Simulation summary

ωB97M-V//ωB97X-D3(BJ) run on formation of MoH(OH)Cl3 from MoOCl3 and H2 via gas-phase addition (remark: not checked against measurements) finished: reaction enthalpy at 298 K = 61.1 kJ/mol, Gibbs energy of reaction at 100 °C and 1 bar = 105.3 kJ/mol, Gibbs energy of reaction at 200 °C and 1 bar = 117.0 kJ/mol, Gibbs energy of reaction at 300 °C and 1 bar = 128.8 kJ/mol, Gibbs energy of reaction at 400 °C and 1 bar = 140.5 kJ/mol
PW6B95-D3(BJ)//ωB97X-D3(BJ) run on the gas-phase oxidative addition PtCl2(CO)2 + SiH4 → PtH(SiH3)Cl2(CO)2 (remark: the same calculation in ωB97M-V missed its lab check on transition metals' reaction enthalpies) finished: reaction enthalpy at 298 K = 35.4 kJ/mol
ωB97M(2)//PBE0-D3(BJ) run on gas-phase reaction HCOOH → CO2 + H2 (remark: not checked against measurements) finished: reaction enthalpy at 298 K = -16.4 kJ/mol
ωB97M-V//PBE0-D3(BJ) run on the gas-phase reaction Zr(iPr)(OMe)3 → ZrH(OMe)3 + propene (remark: not checked against measurements) finished: reaction enthalpy at 298 K = 97.2 kJ/mol, Gibbs energy of reaction at 298 K and 1 bar = 50 kJ/mol, Gibbs energy of reaction at 500 K and 1 bar = 16 kJ/mol, Gibbs energy of reaction at 700 K and 1 bar = -19 kJ/mol
ωB97M-V//PBE0-D3(BJ) run on gas-phase reaction SiCl3OCH(CH2N(CH3)2)(CH3) → SiCl3OCH(CH2NCH3)(CH3) + CH3 (remark: not checked against measurements) finished: reaction enthalpy at 298 K = 322.6 kJ/mol
RPBE//PBE0-D3(BJ) run on the gas-phase reaction CH3CH2CH2CH2CH3 → CH3CH2CH2CH2 + CH3 (remark: not checked against measurements) finished: reaction enthalpy at 298 K = 332.5 kJ/mol
CCSD(T)//ωB97X-D3(BJ) run on gas-phase ligand exchange between RhCl3 and Si2H6 to form RhHCl2 and SiH3SiH2Cl (remark: not checked against measurements; a ground state's spin is unsure; a large T1 diagnostic) finished: reaction enthalpy at 298 K = -102.7 kJ/mol
CCSD(T)//ωB97X-D3(BJ) run on gas-phase ligand exchange Ni(CH2CHCH2)Cp + Al(CH3)2Cl → NiCpCl + Al(CH2CHCH2)(CH3)2 (remark: not checked against measurements; a large T1 diagnostic) finished: reaction enthalpy at 298 K = 144.3 kJ/mol
CCSD(T)//PBE0-D3(BJ) run on the gas-phase reaction SiH2Br2 + NH3 → SiHBr2(NH2) + H2 finished: reaction enthalpy at 298 K = -56.7 kJ/mol
r²SCAN+rVV10//PBE0-D3(BJ) run on the gas-phase reaction BHBr2 → BBr2 + H (remark: not checked against measurements) finished: reaction enthalpy at 298 K = 409.1 kJ/mol
PW6B95-D3(BJ)//ωB97X-D3(BJ) run on homogeneous gas-phase silylation step AlF3 + SiH2Cl2 → Al(SiHCl2)F2 + HF (remark: not checked against measurements) finished: reaction enthalpy at 298 K = 167.9 kJ/mol
r²SCAN-D4//PBE0-D3(BJ) run on gas-phase reaction Zn(C2H5)Br → ZnHBr + C2H4 (remark: not checked against measurements) finished: reaction enthalpy at 298 K = 113.0 kJ/mol
RPBE//PBE0-D3(BJ) run on gas-phase reaction Al(CH3CH2CH2CH2)(CH3)2 → Al(C2H4)(CH3)2 + C2H5 (remark: not checked against measurements) finished: reaction enthalpy at 298 K = 248.6 kJ/mol
ωB97M(2)//PBE0-D3(BJ) run on the gas-phase reaction IrCp(C2H4)2 + H2 → IrH(C2H4)2 + CpH (remark: not checked against measurements) finished: reaction enthalpy at 298 K = 221.4 kJ/mol
ωB97M-V//ωB97X-D3(BJ) run on gas-phase reaction HfCpCl3 + Si(OH)(CH3)(OSiH3)2 → Hf(OSi(CH3)(OSiH3)2)Cl3 + CpH, second reactant: a molecular model of a silanol beside a methyl; surface modeled: a low-k organosilicate (remark: not checked against measurements) finished: reaction enthalpy at 298 K = 3.0 kJ/mol, Gibbs energy of reaction at 100 °C and 1 bar = 14.6 kJ/mol, Gibbs energy of reaction at 200 °C and 1 bar = 18.2 kJ/mol, Gibbs energy of reaction at 300 °C and 1 bar = 21.9 kJ/mol, Gibbs energy of reaction at 400 °C and 1 bar = 25.8 kJ/mol
r²SCAN-D4//PBE0-D3(BJ) run on the gas-phase reaction ZnCl(NiPr2) → ZnCl(NHiPr) + propene (remark: not checked against measurements) finished: reaction enthalpy at 298 K = 79.2 kJ/mol